First-principles data

Compound	Space group	Case	Method	Remark	Result
3C-silicon carbide	F-43m	substitutional Ga on the C site, charge +1, 2 unpaired electrons	HSE06 hybrid DFT	rough, as its electronic state depends on the k-points	on-site force constant of Ga (softest direction) 14.0 eV/Å²; on-site force constant of Ga (intermediate direction) 14.0 eV/Å²; on-site force constant of Ga (stiffest direction) 24.3 eV/Å²
the gas-phase ion-pair formation e⁻ + SbCl2(NHtBu) → SbCl(NHtBu)⁺ + Cl⁻ + e⁻	-	-	B2GP-PLYP-D3(BJ)//ωB97X-D3(BJ)	not checked against measurements	thermochemical threshold energy at 0 K 6.63 eV
reaction N₂O* → N₂* + O* on Ru(0001) precovered with 2.9 TMM per nm²	-	1.02 nm² cell, tmm: trimethylenemethane	harmonic transition-state theory on RPBE//rev-vdW-DF2	the saddle has no imaginary mode on a rigid slab; the saddle is mainly another motion than the bond's breaking	log10 of the backward rate constant in s⁻¹ (300 °C, per site at unit coverages) -10.9; log10 of the reaction probability per collision from the gas (300 °C, if the layer doesn't block it) -8.8
a single Co adatom on Ta(110) with Mg in a quarter of its top layer	-	-	RPBE	the same calculation in r2SCAN+rVV10 missed its lab check on metal adatoms; functionals disagree on its spin; the added element's arrangement is assumed	adsorption energy from the free atom (negative if bound) -4.441 eV
Zn2SnO4 (P4122) with Ge on 6.25% of the Zn sites (1.5×10²¹ cm⁻³)	-	periodic array of neutral dopants, site beside 4 O, at the undoped r2SCAN lattice, lowest competing form, moved to the site beside 6 O, site symmetry 2	r2SCAN meta-GGA	not checked against measurements	energy relative to the preferred form with site symmetry 2 0.20 eV; mean nearest-neighbor distance of Ge 2.250 Å; shortest nearest-neighbor distance of Ge 1.995 Å; longest nearest-neighbor distance of Ge 2.514 Å; displacement of Ge from the lattice site 0.10 Å
aqueous conversion of [TeOCl(OH)2(H2O)]⁻ (distorted square pyramidal, singlet) to [TeOCl(OH)2]⁻ (seesaw, singlet)	-	balanced by liquid water	r2SCAN-D4/SMD//B3LYP-D4 with no outer waters	not checked against measurements	standard Gibbs energy change at 25 °C -13.6 kJ/mol
amorphous InGaO_x (In/Ga = 1/5)	-	O vacancy with one H 3.3 Å away (charge 0; as H on metal; the missing O was bonded to 3 Ga; the metals nearest to the vacant site are Ga at 1.4 Å, Ga at 1.8 Å, Ga at 2.2 Å, Ga at 3.2 Å and Ga at 3.6 Å)	r2SCAN meta-GGA	not checked against measurements; a learned potential made the glass; this form is never the stable one in HSE06	standard deviation of the whole ESR pattern from In, Ga and H hyperfine splittings 73.3 mT; standard deviation of the whole ESR pattern from In, Ga and H hyperfine splittings (without the nucleus that adds most) 19.8 mT; participation ratio of the spin (as a share of a cell of about 180 atoms) 0.042
O-site vacancy in amorphous quaternary In–Ga–Zn–O, In:Ga:Zn = 4:1:1	-	Fermi level at the conduction band minimum, against ½O2	HISS	a learned potential made the glass; not checked against measurements	standard deviation over samples of the lowest formation energy plus long-range migration barrier (charge +2) 0.25 eV
bare GaAs(110)	-	band of the antisymmetric deformation of CH3 bonded to N (3 modes per cell) at the reacting site after the step SiMe3(NMe2) → SiMe3* + NMe2*, 1.4 nm² cell	rev-vdW-DF2	not checked against measurements; the product may have lower forms	infrared intensity (per cell, field normal to the surface) 2.0 km/mol
near-interface V_P, fully strained (pseudomorphic) In₀.₅Ga₀.₅P on GaAs(001)	-	0.7 Å into the In0.5Ga0.5P from interface 1, at a site bonded to 3 Ga + 1 In	TASK	one site in one model; includes a wider rearrangement of the stack; not converged with the cell's size; the same calculation in HSE06 missed its lab check	effective correlation energy U (charge -2) 0.03 eV
oxidative reaction of CH3C(O)OOH with the Si–H bond of Si(SiH₃)₃–H (a molecular model of silicon) in aqueous medium	-	3 further explicit waters, etchant at 1 mol/L, one-step oxidation	DLPNO-CCSD(T)/CBS//B3LYP-D4 plus ωB97M-V/SMD solvation	this method missed its lab check; another saddle is lower in this method	Gibbs energy barrier at 25 °C (largest rise from the reactants or any minimum reached first) 141.4 kJ/mol; log10 of the Eyring rate per bond in s⁻¹ (25 °C, 1 mol/L of etchant) -12.0
decomposition of surface-bound (CH₃)₂NNH₂ to surface-bound CH₃N(CH₂)NH₂ and H on Ir(111) with 2.9 coadsorbed PF₃ per nm²	-	1.03 nm² cell	r2SCAN+rVV10//rev-vdW-DF2	the same calculation in rev-vdW-DF2 missed its lab check on clean surfaces' barriers; any barrier to entering the layer is left out	energy of the transition state relative to the gas-phase reactant -1.36 eV
α-cristobalite SiO₂(101) at a hydroxyl coverage of 4.9 nm⁻² (one OH per silanol Si)	-	reaction O-InMe2* + MeOH → O-InMe(OMe)* + CH4 (co-reactant's ligand exchange; following O-H* + InMe3 → O-InMe2* + CH4; the grafted In is bonded to one O and one OH of the surface), 1.63 nm² cell	transition-state theory on RPBE//r2SCAN+rVV10	r2SCAN+rVV10 missed its lab check on barriers	log10 of the rate constant of crossing the barrier in s⁻¹ (from the adsorbed state, 100 °C) -2.8; log10 of the rate constant of crossing the barrier in s⁻¹ (from the adsorbed state, 200 °C) 0.4; log10 of the rate constant of crossing the barrier in s⁻¹ (from the adsorbed state, 300 °C) 2.4; log10 of the rate constant of crossing the barrier in s⁻¹ (from the adsorbed state, 400 °C) 3.9
gaseous Re(C12H21N2)O3 (C12H21N2 has SMILES Cc1c(C(C)(C)C)n[n-]c1C(C)(C)C)	-	from the crystal with space group P21/c, 4 formula units per primitive cell	rev-vdW-DF2	-	dipole moment 7.33 D; mean Re-O bond length 1.732 Å; mean Re-N bond length 2.091 Å
Ge(111) with a full layer of H, one on each top Ge atom	-	etch step (*Ge)GeCl3 + Cl(g) → *Ge• + GeCl4(g) (Cl• breaking the last Ge-Ge back bond), 1.25 nm² cell	r2SCAN+rVV10	its electronic state is in doubt; the saddle covers only a later part of the step; without the halogen atom's spin-orbit coupling	zero-point correction to the transition-state energy (relative to the separated reactants) 0.02 eV
gaseous TeCl(NiPr2)	-	name: chloro(diisopropylamido)tellurium	binary-encounter-Bethe (BEB) theory on G0W0 levels//ωB97X-D3(BJ)	not checked against measurements	electron-impact ionization rate coefficient (Maxwellian electrons, kT = 2 eV) 1.2e-15 m³/s; electron-impact ionization rate coefficient (Maxwellian electrons, kT = 3 eV) 7.8e-15 m³/s; electron-impact ionization rate coefficient (Maxwellian electrons, kT = 5 eV) 4.5e-14 m³/s; electron-impact ionization rate coefficient (Maxwellian electrons, kT = 10 eV) 2.2e-13 m³/s